PBE gives GeSi7C8 [P3m1] (under +2.25% shear between [1-100] and [0001]) an average distance from each atom to its closest neighbor of 1.897 angstrom, a d_min(Si–first shell) of 1.882 angstrom and a distance from silicon to the furthest atom in its first coordination sphere of 1.913 angstrom.
PBE+D3(BJ) gives PtVTe4 [P2/m] (-3% equibiaxial strain in (001), other strain components zero) an average distance from each atom to its closest neighbor of 2.665 angstrom, a d_min(Te–first shell) of 2.656 angstrom and a distance from tellurium to the furthest atom in its first coordination sphere of 2.726 angstrom.
r2SCAN gives CaGa2 [P63/mmc] (+2% biaxial strain in the (0001) plane, other dimensions held) an average distance from each atom to its closest neighbor of 2.807 angstrom, a d_min(Ga–first shell) of 2.701 angstrom and a distance from gallium to the furthest atom in its first coordination sphere of 3.403 angstrom.
PBEsol predicts that a sheet of MoS2 (+1.6% uniaxial strain in its plane, at right angles to a shortest lattice vector) has an average distance from each atom to its closest neighbor of 2.391 angstrom, a separation of the outermost nuclei along the surface normal of 3.104 angstrom, a d_min(Mo–first shell) of 2.391 angstrom, a distance from molybdenum to the furthest atom in its first coordination sphere of 2.404 angstrom and an in-plane transverse strain of -0.351 %.
PBE predicts that In5P2Sb3 [I-4m2] (in the In5As2Sb3 lattice) has an average distance from each atom to its closest neighbor of 2.764 angstrom and an average distance from the P site to its 4 nearest neighbors of 2.693 angstrom.
PBE predicts that δ-H3AlO3 (+2% equibiaxial strain in (001), other strain components zero) has an average distance from each atom to its closest neighbor of 1.125 angstrom, a d_min(H–first shell) of 0.985 angstrom and a distance from hydrogen to the furthest atom in its first coordination sphere of 0.998 angstrom.
PBE gives SnZr2SiO8 [I-4m2] (+2% equibiaxial strain in (001), other strain components zero) an average distance from each atom to its closest neighbor of 1.875 angstrom, a d_min(Sn–first shell) of 1.953 angstrom and a distance from tin to the furthest atom in its first coordination sphere of 1.953 angstrom.
PBE gives MoSr2O4 [I4/mmm] (in the Sr2VO4 lattice) an average distance from each atom to its closest neighbor of 2.096 angstrom and an average distance from the Mo site to its 6 nearest neighbors of 1.976 angstrom.
LDA gives monoclinic GaAlO3 [C2/m] (+6.75% shear strain between [001] and [010]) an average distance from each atom to its closest neighbor of 1.832 angstrom, a d_min(Al–first shell) of 1.839 angstrom and a distance from aluminum to the furthest atom in its first coordination sphere of 2.052 angstrom.
r2SCAN+D3(BJ) predicts that Mo3WS8 [Pmm2] (+1.5% equibiaxial strain in (010), other strain components zero) has an average distance from each atom to its closest neighbor of 2.411 angstrom, a d_min(W–first shell) of 2.406 angstrom and a distance from tungsten to the furthest atom in its first coordination sphere of 2.414 angstrom.
In experiments on Co (Fm-3m), a = 3.55 Å (β, fcc). PBEsol predicts that fcc cobalt metal has an average distance from each atom to its closest neighbor of 2.447 angstrom, a lattice parameter a of 3.461 angstrom and an average distance from the Co site to its 12 nearest neighbors of 2.447 angstrom.
r2SCAN predicts that tristrontium tungstate [R-3] (in the Ca3WO6 lattice) has an average distance from each atom to its closest neighbor of 2.028 angstrom and an average distance from the Sr site to its 6 nearest neighbors of 2.382 angstrom.
r2SCAN predicts that Al2GaIn3N6 [P3m1] (+1.5% equibiaxial strain in (10-10), other strain components zero) has an average distance from each atom to its closest neighbor of 2.008 angstrom, a d_min(Al–first shell) of 1.896 angstrom and a distance from aluminum to the furthest atom in its first coordination sphere of 2.023 angstrom.
PBE+D3(BJ) predicts that antimony selenide bromide [Pnma] (in the SbSBr lattice) has an average distance from each atom to its closest neighbor of 2.755 angstrom and an average distance from the Se site to its 3 nearest neighbors of 2.717 angstrom.
r2SCAN gives Sn2GeGa5 [P3m1] (in the Sn2GeSi5 lattice) an average distance from each atom to its closest neighbor of 2.607 angstrom and an average distance from the Ga site to its 4 nearest neighbors of 2.612 angstrom.
PBEsol predicts that hexagonal dieuropium trioxide (in the Pr2O3 lattice) has an average distance from each atom to its closest neighbor of 2.338 angstrom and an average distance from the Eu site to its 7 nearest neighbors of 2.430 angstrom.
PBEsol predicts that SnNi2Mo [Fm-3m] (+1.5% equibiaxial strain in (001), other strain components zero) has an average distance from each atom to its closest neighbor of 2.647 angstrom, a d_min(Ni–first shell) of 2.647 angstrom and a distance from nickel to the furthest atom in its first coordination sphere of 2.647 angstrom.
PBEsol predicts that Cr4CaO8 [R-3m] (in the CaV4O8 lattice) has an average distance from each atom to its closest neighbor of 1.955 angstrom and an average distance from the Cr site to its 6 nearest neighbors of 1.927 angstrom.
PBE gives CsCl-type IrAl (in the AlCu lattice) an average distance from each atom to its closest neighbor of 2.589 angstrom and an average distance from the Ir site to its 8 nearest neighbors of 2.589 angstrom.
PBEsol predicts that Fe2Ni [P-3m1] (+1.5% biaxial strain in the (10-10) plane, other dimensions held) has an average distance from each atom to its closest neighbor of 2.420 angstrom, a d_min(Ni–first shell) of 2.439 angstrom and a distance from nickel to the furthest atom in its first coordination sphere of 2.464 angstrom.
PBE predicts that LaNbO4 [P-4m2] (on the lattice of YNbO4) has an average distance from each atom to its closest neighbor of 2.143 angstrom and an average distance from the La site to its 4 nearest neighbors of 2.274 angstrom.
PBE predicts that ScIn7N8 [C2/m] (-3% uniaxial strain along [001], other dimensions held) has an average distance from each atom to its closest neighbor of 2.293 angstrom, a d_min(N–first shell) of 2.277 angstrom and a distance from nitrogen to the furthest atom in its first coordination sphere of 2.359 angstrom.
PBE predicts that ScGa2AlO6 [R3] (+2.4% shear strain between [11-20] and [1-100]) has an average distance from each atom to its closest neighbor of 1.938 angstrom, a d_min(Sc–first shell) of 2.038 angstrom and a distance from scandium to the furthest atom in its first coordination sphere of 2.214 angstrom.
r2SCAN gives HfWO5 [C2] (+3.6% biaxial strain in the (100) plane, other dimensions held) an average distance from each atom to its closest neighbor of 1.911 angstrom, a d_min(W–first shell) of 1.774 angstrom and a distance from tungsten to the furthest atom in its first coordination sphere of 2.136 angstrom.
PBE gives a sheet of Pt4S5Te2Se an average distance from each atom to its closest neighbor of 2.452 angstrom, a separation of the outermost nuclei along the surface normal of 3.026 angstrom, a lattice parameter a of 3.688 angstrom, a cell length b of 12.78 angstrom and an average distance from the Pt site to its 6 nearest neighbors of 2.495 angstrom.
PBE predicts that AlGaN2 [P3m1] (+1.5% strain along the [0001] axis, no transverse cell relaxation) has an average distance from each atom to its closest neighbor of 1.935 angstrom, a d_min(Ga–first shell) of 1.954 angstrom and a distance from gallium to the furthest atom in its first coordination sphere of 2.005 angstrom.
PBEsol predicts that Ni3Co3Sb2 [P4mm] (+1% strain along the [100] axis, no transverse cell relaxation) has an average distance from each atom to its closest neighbor of 2.577 angstrom, a d_min(Co–first shell) of 2.563 angstrom and a distance from cobalt to the furthest atom in its first coordination sphere of 2.610 angstrom.
r2SCAN gives WTaSi4 [Cmmm] (in the VWSi4 lattice) an average distance from each atom to its closest neighbor of 2.584 angstrom and an average distance from the Ta site to its 10 nearest neighbors of 2.593 angstrom.
PBE+D3(BJ) predicts that Sn3NbS7Se [P3m1] (in the NbMo3S7Se lattice) has an average distance from each atom to its closest neighbor of 2.524 angstrom and an average distance from the Sn site to its 6 nearest neighbors of 2.574 angstrom.
PBE gives Al3ScO6 [Cm] (in the GaAl3O6 lattice) an average distance from each atom to its closest neighbor of 1.827 angstrom and an average distance from the Sc site to its 4 nearest neighbors of 1.918 angstrom.
PBEsol gives Mn3SeO6 [R3] (in the Mn3TeO6 lattice) an average distance from each atom to its closest neighbor of 1.894 angstrom and an average distance from the Se site to its 6 nearest neighbors of 2.092 angstrom.
PBEsol gives TlMo3Te3 [P63/m] (-2.4% strain along the [0001] axis, no transverse cell relaxation) an average distance from each atom to its closest neighbor of 2.841 angstrom, a d_min(Te–first shell) of 2.822 angstrom and a distance from tellurium to the furthest atom in its first coordination sphere of 2.829 angstrom.